Task: estimate the PBEsol result for the (11-20) surface of Mg2Zn3SSe4 (space group R3m) (6.0 Å film).
Answer: γ_surf 0.46 J/m2